Calculated properties

1. pre-reactive complex for gas-phase ligand exchange between Mo(C2H5)Cl3 and Zn(C2H5)2 to form Mo(C2H5)2Cl2 and Zn(C2H5)Cl, 2S+1 = 3: ωB97X-V Mo–Cl distance (bond broken in the reaction) 2.29 Å, Mayer bond order of the Mo–Cl bond broken in the reaction 0.98, Zn–C distance (bond broken in the reaction) 2.03 Å, Mayer bond order of the Zn–C bond broken in the reaction 0.72, distance between the Mo and C atoms that become bonded in the reaction 2.59 Å, Mayer bond index of the Mo-C bond that the reaction creates 0.31
2. pre-reaction complex of the gas-phase protolysis MoO(CH3O)3Cl + CH3OH → MoO(CH3O)4 + HCl, S = 0: ωB97X-D3(BJ) Mo–Cl distance (bond broken in the reaction) 2.42 Å, Mayer bond order of the Mo–Cl bond broken in the reaction 0.87, H–O distance (bond broken in the reaction) 0.97 Å, Mayer bond order of the H–O bond broken in the reaction 0.93, distance between the Mo and O atoms that become bonded in the reaction 2.44 Å, Mayer bond index of the Mo-O bond that the reaction creates 0.27
3. product-side complex on the gas-phase ligand-exchange pathway from MoO2Cl2 + In(CH3)3 to MoO2(CH3)Cl + In(CH3)2Cl, S = 0: ωB97X-D3(BJ) Mo–Cl distance (bond broken in the reaction) 2.70 Å, Mayer bond order of the Mo–Cl bond broken in the reaction 0.53, In–C distance (bond broken in the reaction) 4.34 Å, Mayer bond order of the In–C bond broken in the reaction 0.00, distance between the Mo and C atoms that become bonded in the reaction 2.11 Å, Mayer bond index of the Mo-C bond that the reaction creates 1.10